Simulation summary

According to r2SCAN meta-GGA, an O atom (bonded to 3 In; to 4 In without the defect; 2.58 Å from the defect) at an O vacancy holding one H (charge +1; as H on metal; the missing O was bonded to 4 In; nearest metals In at 2.2 Å, In at 2.3 Å, In at 2.4 Å, In at 2.5 Å and In at 3.7 Å) in amorphous In-Ga oxide (In:Ga = 1:1) (remark: not checked against measurements; a learned potential made the glass; without the cell's charged background, about 0.2 eV higher per unit of positive charge; with the core hole its sign may differ) has an initial-state chemical shift of the O 1s binding energy from its mean in the defect-free film of -0.38 eV and an initial-state O 1s core-level shift (CLS) from the same atom's binding energy in the pristine structure of -0.40 eV.
At the DFT (PBEsol) level, the ledge along [01-1] characteristic of vicinal planes tilted towards (111) from the (211) face of cubic molybdenum in Im-3m, No. 229 (unreconstructed, monatomic step, from vicinal (433), terrace width 6.3 Å) shows a step relaxation energy per period (unrelaxed minus relaxed) of 139 meV, an excess broken bonds over the flat terrace per repeat unit of the step edge (bond length ≤ 3.25 Å) of 1.33, a period along the step edge of 4.42 Å and a step height of 1.28 Å.